monoclinic ordered In0.4Ga0.4Al0.2P (space group Cm), neutral In antisite on the Ga site (site 1 of 2), relative to the pure elements, supercell of 30 atoms / DFT-PBE (remark: doubtful: it includes the strain energy of another functional's geometry) / formation energy 0.52 eV
PdNiGe (space group P4/nmm), neutral Ni vacancy, 24-atom cell, from the pure elements / PET-OMat-S (machine-learned potential) / formation energy 0.97 eV
monoclinic ordered Ge0.25Si0.75O2 (space group C2), neutral O self-interstitial, relative to the pure elements, supercell of 24 atoms / DFT (r2SCAN) / formation energy 2.04 eV
cubic ordered Cd0.5Zn0.5Ga2O4 (space group F-43m), neutral Cd antisite on the Ga site, relative to the pure elements, supercell of 28 atoms / DFT-PBEsol / formation energy 4.14 eV
trigonal ordered Mg0.5Zn0.5O (space group P3m1), neutral O vacancy defect (site 1 of 6), relative to the pure elements, supercell of 48 atoms / r2SCAN+D3(BJ) (remark: doubtful: it includes the strain energy of another functional's geometry) / formation energy 7.43 eV
cristobalite-type boron orthophosphate, neutral B vacancy defect, relative to the pure elements, supercell of 48 atoms / DFT-PBE / formation energy 11.21 eV
orthorhombic ordered LiTa0.5Nb0.5O3 (space group Amm2), neutral Li vacancy defect, relative to the pure elements, supercell of 30 atoms / DFT (r2SCAN) (remark: doubtful: it includes the strain energy of another functional's geometry) / formation energy 5.42 eV
monoclinic HfSSe (space group P21/m), neutral Se vacancy defect, relative to the pure elements, supercell of 24 atoms / PBE+D3(BJ) / formation energy 3.42 eV
tetragonal Re3Ir (space group I4/mmm), neutral Re vacancy defect (site 2 of 2), in the rhenium-rich limit, using a cell of 32 atoms / DFT (r2SCAN) / formation energy 2.98 eV
GaS (space group R-3m), neutral S interstitial, 28-atom cell, S-rich / PBE+D3(BJ) / formation energy 1.75 eV
monoclinic ordered InP0.2As0.8 (space group Cm), neutral In vacancy defect (site 1 of 5), relative to the pure elements, supercell of 30 atoms / MACE-MPA-0 (machine-learned potential) / formation energy 2.32 eV
ScInAl2O6 (space group P-3m1), neutral Al interstitial, 30-atom cell, from the pure elements / SevenNet-0 (machine-learned potential) / formation energy 4.61 eV
monoclinic In5Al2N7 (space group C2), neutral Al vacancy defect, relative to the pure elements, supercell of 28 atoms / SevenNet-0 (machine-learned potential) / formation energy 9.35 eV
monoclinic YCI (space group C2/m), neutral C self-interstitial, relative to the pure elements, supercell of 24 atoms / PBE+D3(BJ) / formation energy 1.91 eV
L12 Pd3Au, neutral Pd vacancy defect, in the gold-rich limit, using a cell of 32 atoms / PET-OMAD-S (machine-learned potential) / formation energy 1.29 eV
monoclinic GeSi11 (space group C2), neutral Si vacancy defect (site 1 of 6), in the silicon-rich limit, using a cell of 36 atoms / DFT-PBE / formation energy 3.47 eV
ZnAl2O4 spinel (space group Fd-3m), neutral Li interstitial, 28-atom cell, from the pure elements / PBEsol+D3(BJ) (remark: doubtful: it includes the strain energy of another functional's geometry) / formation energy 2.58 eV
IrCu4Al5 (space group P4/m), neutral Al vacancy (8-fold site), 30-atom cell, from the pure elements / revPBE (remark: doubtful: it includes the strain energy of another functional's geometry) / formation energy 0.46 eV
Ru3Ga4 (space group P-1), neutral Ga vacancy (7-fold site), 35-atom cell, Ga-rich / MACE-MPA-0 (machine-learned potential) / formation energy 2.17 eV
cubic Ni20B6Sn3 (space group Fm-3m), neutral Ni vacancy defect (3-fold site), relative to the pure elements, supercell of 29 atoms / DFT (r2SCAN) / formation energy 1.45 eV
tetragonal Ba3ZrHf2O9 (space group P4/mmm), neutral Hf vacancy defect, relative to the pure elements, supercell of 30 atoms / MACE-MPA-0 (machine-learned potential) / formation energy 16.13 eV
tetragonal CaCdO2 (space group P4/mmm), neutral Cd antisite on the Ca site, relative to the pure elements, supercell of 32 atoms / MACE-MPA-0+D3(BJ) (machine-learned potential) / formation energy 4.12 eV
monoclinic AgCu4Al5 (space group C2/m), neutral Cu vacancy defect (12-fold site), relative to the pure elements, supercell of 30 atoms / DFT-PBE / formation energy 0.63 eV
sinoite (disilicon dinitride oxide), neutral N vacancy defect, relative to the pure elements, supercell of 30 atoms / DFT-PBE (remark: doubtful) / formation energy 5.39 eV